Relaxed structures from a DFT study of these cases:
- interstitial F in CoSi2 (Fm-3m)
- a neutral Co vacancy in CoSi2 (Fm-3m)
- F trapped at a vacancy of Co in CoSi2 (Fm-3m)
- a neutral Si vacancy in CoSi2 (Fm-3m)
- F trapped at a vacancy of Si in CoSi2 (Fm-3m)
- F migration by the interstitial mechanism in CoSi2 (Fm-3m)

They can include metastable forms, forms that only their symmetry keeps from distorting, and reference structures, such as a clean host or a free molecule. Many lattices were held, and may come from another functional. Learned potentials proposed many of the starting structures, and made any amorphous part.

A supercell (64 Co, 1 F and 127 Si atoms), relaxed in r2SCAN:
192
Lattice="0 10.6274 10.6274 10.6274 0 10.6274 10.6274 10.6274 0" pbc="T T T"
Co 0.024 0.024 0.024
Co 2.627 2.627 0.033
Co 5.303 5.303 0.002
Co 7.981 7.981 0
Si 3.979 3.979 1.339
Si 6.644 6.644 1.323
Si 9.31 9.31 1.338
F 1.36 1.361 1.362
Co 2.627 0.033 2.627
Co 0.032 2.627 2.627
Co 5.332 2.671 2.671
Co 2.671 5.332 2.671
Co 7.971 5.316 2.655
Co 5.315 7.971 2.655
Co 10.616 7.954 2.669
Co 7.953 10.616 2.669
Si 3.979 1.339 3.979
Si 1.339 3.979 3.979
Si 3.991 3.991 3.991
Si 6.651 3.997 3.998
Si 6.641 6.641 3.982
Si 9.293 6.638 3.996
Si 3.997 6.652 3.997
Si 6.638 9.293 3.996
Si 9.292 9.292 3.989
Si 11.949 9.311 3.976
Si 9.31 11.95 3.976
Si 11.954 11.955 4.071
Co 5.303 0.002 5.303
Co 2.671 2.671 5.331
Co 7.971 2.655 5.316
Co 0.001 5.303 5.303
Co 5.32 5.321 5.321
Co 10.63 5.316 5.316
Co 2.655 7.971 5.316
Co 7.966 7.967 5.321
Co 13.283 7.982 5.301
Co 5.315 10.63 5.315
Co 10.614 10.615 5.331
Co 7.982 13.284 5.301
Si 6.644 1.323 6.644
Si 6.641 3.982 6.641
Si 9.293 3.996 6.638
Si 1.322 6.644 6.644
Si 3.982 6.641 6.641
Si 6.644 6.645 6.645
Si 9.3 6.641 6.641
Si 11.967 6.644 6.644
Si 3.995 9.294 6.638
Si 6.64 9.301 6.641
Si 11.959 9.295 6.645
Si 14.612 9.303 6.638
Si 6.643 11.967 6.644
Si 9.294 11.959 6.645
Si 11.958 11.959 6.649
Si 14.615 11.952 6.645
Si 9.302 14.613 6.638
Si 11.952 14.616 6.645
Si 3.997 3.997 6.652
Si 9.293 9.293 6.651
Co 7.981 0 7.981
Co 5.315 2.655 7.971
Co 10.616 2.669 7.954
Co 2.655 5.316 7.971
Co 7.966 5.321 7.967
Co 13.284 5.301 7.982
Co 0 7.981 7.981
Co 5.32 7.967 7.967
Co 10.631 7.97 7.97
Co 15.94 7.97 7.97
Co 2.669 10.616 7.954
Co 7.97 10.632 7.97
Co 13.285 10.628 7.973
Co 5.301 13.284 7.982
Co 10.627 13.285 7.973
Co 7.97 15.94 7.97
Si 9.31 1.338 9.31
Si 6.638 3.996 9.293
Si 9.292 3.989 9.292
Si 11.949 3.976 9.311
Si 3.995 6.638 9.294
Si 6.64 6.641 9.301
Si 11.959 6.645 9.295
Si 14.612 6.638 9.303
Si 9.293 6.652 9.293
Si 1.338 9.31 9.31
Si 3.988 9.293 9.293
Si 6.651 9.293 9.293
Si 9.296 9.296 9.296
Si 11.96 9.301 9.301
Si 14.613 9.297 9.296
Si 17.274 9.302 9.302
Si 3.975 11.95 9.311
Si 6.645 11.959 9.295
Si 9.301 11.96 9.301
Si 11.954 11.954 9.301
Si 14.615 11.957 9.301
Si 17.264 11.95 9.294
Si 6.638 14.613 9.303
Si 9.296 14.614 9.296
Si 11.956 14.616 9.301
Si 14.612 14.612 9.297
Si 9.302 17.275 9.302
Si 11.95 17.264 9.294
Co 7.953 2.669 10.616
Co 5.315 5.316 10.63
Co 10.615 5.331 10.615
Co 2.669 7.954 10.616
Co 7.97 7.97 10.632
Co 13.285 7.973 10.627
Co 5.331 10.615 10.615
Co 10.625 10.626 10.626
Co 15.94 10.627 10.627
Co 7.973 13.285 10.627
Co 13.286 13.286 10.626
Co 10.627 15.941 10.627
Si 9.31 3.976 11.95
Si 3.975 9.311 11.95
Si 11.954 4.071 11.955
Si 6.643 6.644 11.967
Si 9.294 6.645 11.959
Si 11.958 6.65 11.959
Si 14.615 6.646 11.952
Si 6.645 9.295 11.959
Si 9.3 9.301 11.96
Si 11.954 9.301 11.954
Si 14.615 9.301 11.957
Si 17.263 9.294 11.95
Si 4.071 11.955 11.955
Si 6.649 11.959 11.959
Si 9.3 11.954 11.954
Si 11.957 11.957 11.957
Si 14.608 11.951 11.951
Si 17.269 11.957 11.957
Si 19.852 11.952 11.952
Si 6.645 14.616 11.952
Si 9.301 14.616 11.957
Si 11.951 14.609 11.951
Si 14.615 14.615 11.958
Si 17.262 14.614 11.958
Si 9.294 17.264 11.95
Si 11.957 17.269 11.957
Si 14.613 17.263 11.958
Si 11.952 19.853 11.952
Co 7.982 5.301 13.284
Co 5.301 7.982 13.284
Co 10.627 7.973 13.285
Co 7.973 10.627 13.285
Co 13.286 10.626 13.286
Co 10.626 13.286 13.286
Co 15.937 13.283 13.283
Co 13.283 15.938 13.283
Si 9.302 6.638 14.613
Si 11.952 6.646 14.616
Si 6.638 9.303 14.613
Si 9.296 9.297 14.614
Si 11.956 9.301 14.616
Si 14.612 9.297 14.612
Si 6.645 11.952 14.616
Si 9.301 11.957 14.616
Si 11.951 11.951 14.609
Si 14.614 11.958 14.615
Si 17.262 11.958 14.614
Si 9.297 14.612 14.612
Si 11.958 14.615 14.615
Si 14.61 14.61 14.61
Si 17.275 14.611 14.611
Si 19.962 14.577 14.577
Si 11.957 17.263 14.613
Si 14.611 17.276 14.611
Si 17.267 17.268 14.607
Si 14.576 19.962 14.577
Co 7.97 7.97 15.94
Co 10.627 10.627 15.941
Co 13.283 13.283 15.938
Co 15.938 15.938 15.938
Si 9.302 9.302 17.275
Si 11.95 9.294 17.264
Si 9.294 11.95 17.264
Si 11.957 11.957 17.27
Si 14.613 11.958 17.263
Si 11.957 14.613 17.263
Si 14.611 14.611 17.276
Si 17.267 14.606 17.268
Si 14.606 17.268 17.268
Si 17.268 17.269 17.269
Si 19.929 17.268 17.268
Si 17.267 19.929 17.268
Si 11.952 11.952 19.854
Si 17.267 17.268 19.929
Si 14.576 14.577 19.962
Si 19.957 19.958 19.957
